Computed values

- B7N5As2 (space group I-4m2), on the lattice of B7N5P2: r2SCAN average nearest-neighbour interatomic distance 1.651 Å, average As-site bond length (4 nearest neighbors) 1.914 Å
- Mn3Pb (space group Pm-3m): HISS (remark: not the ground state) magnetic moment 3.44 μ_B/atom
- Al5Zn (space group P-6m2): mBEEF density of states N(E) averaged over approximately E_F ± 0.2 eV 0.356 states/eV per atom
- A15 Mo3Ir, -2% uniaxial deformation along [111]: HSE12 density of states N(E) averaged over approximately E_F ± 0.2 eV 0.705 states/eV per atom, energy relative to the unstrained structure 5.400 meV per atom, stress along the uniaxial loading direction (positive for tension) -5.545 GPa
- ScPtAgIn (space group F-43m): r2SCAN formation energy per atom -0.72 eV/atom
- Mg2HgZn2S5 (space group R3m), with the lattice vectors of Mg2HgZn2Se5: HSE06 (remark: without LO-TO splitting) highest phonon wavenumber at q = 0 (without LO–TO splitting) 330 cm⁻¹
- Ga4Pb (space group I4/m): optB88-vdW (remark: doubtful: the pseudopotential, basis or grid may have caused an error) frequency of the lowest Γ-point optical mode (negative values denote imaginary frequencies) 44.23 cm⁻¹
- TaPdAl (space group I4mm): PET-OMat-S (machine-learned potential) (remark: without LO-TO splitting) highest phonon wavenumber at q = 0 (without LO–TO splitting) 327 cm⁻¹